First-principles data

DFT-r2SCAN run on Cr2NbSi (#40), on the lattice of Ta2NbSi finished: magnetic moment = 1.31 μB/atom
PET-OMAD-S (machine-learned potential) run on Au2MoTa (#65) finished: shear modulus (VRH average) = 82.85 GPa, VRH Young's modulus = 220.7 GPa, Poisson's ratio ν_H in the Hill approximation = 0.332, v_L (polycrystal) = 4.388 km/s, polycrystalline shear wave velocity = 2.201 km/s, Debye temperature derived from elastic moduli = 290.0 K
DFT-PBEsol run on AgTaNb2W4 (C2/m) finished: electrical resistivity at 300 K = 26.4 μΩ cm
PBEsol+D3(BJ) run on Ba2OTe (#129) finished: calculated minimum vertical band gap = 1.489 eV [measured: optical gap = 3.0 eV (approximate value)]
PBEsol+DMFT run on fluorite-type CoSi2, -3% uniaxial strain along [111] finished: calculated band gap E_g = 0.00 eV
DFT-HSE06 run on ordered Mo0.25W0.75 (#123) finished: density of states within about 0.2 eV of the Fermi energy = 0.372 states/eV per atom, Fermi-surface average of v_F = 5.676 10⁵ m/s
PET-OMAD-S (machine-learned potential) run on Pd4Se (P-421c), +1.2% uniaxial strain along [001] finished: E_strain = 0.566 meV/atom, σ (uniaxial, tension positive) = 0.954 GPa
N12 run on La2AsSe (#123) finished: elastic tensor component C13 = 19.00 GPa, elastic tensor component C33 = 175.7 GPa, elastic tensor component C44 = 23.85 GPa, Poisson's ratio ν_H in the Hill approximation = 0.266, v_L (polycrystal) = 4.352 km/s, polycrystalline shear wave velocity = 2.458 km/s
TASK run on Al4ZnAs4Se (#160) finished: calculated band gap E_g = 2.47 eV
DFT-HSE06 run on ordered Ge0.5Si0.5C (#115), +3% biaxial strain in the (001) plane finished: calculated band gap E_g = 2.53 eV
mBEEF run on LaZrSi (P4/nmm) finished: density of states within about 0.2 eV of the Fermi energy = 1.188 states/eV per atom
SevenNet-0 (machine-learned potential) run on AgNa3I3Br (#221) finished: wavenumber of the lowest-lying optical phonon at the Brillouin zone centre (negative if imaginary) = -43.39 cm-1